At the r2SCAN meta-GGA level, monoclinic Cd2MgS4Zn (No. 8) (on the lattice of MgCd2ZnSe4) shows a ⟨d_NN⟩ of 2.524 Å and a mean S-site bond distance (CN = 4) of 2.587 Å. According to DFT (PBEsol), rhombohedral dizirconium carbide (Zr2C) (No. 166) (on the lattice of Ti2C) has a ⟨d_NN⟩ of 2.152 Å and a mean Zr-site bond distance (CN = 3) of 2.152 Å. At the DFT-LDA level, tetragonal N3Nb4 (No. 139) (on the lattice of Mo4N3) shows a ⟨d_NN⟩ of 2.096 Å and a mean first-shell distance ⟨R⟩ for the Nb site of 2.103 Å. According to DFT (PBEsol), cubic FeNi2O4 (No. 227) (-2.25% biaxial strain in the (001) plane, other dimensions held) (remark: doubtful) has a ⟨d_NN⟩ of 1.809 Å, a minimum first-shell coordination distance d_min of Ni of 1.932 Å and a distance from Ni to its farthest first-shell neighbor of 1.944 Å.